Computed values

bcc W Σ5 (310)[001] symmetrical tilt grain boundary with Mo impurity, substituting on the most compressed W site, one solute atom per 0.79 nm² / r2SCAN (remark: this method missed its lab check) / segregation energy relative to a substitutional site in bulk W (negative = favorable segregation): -0.02 eV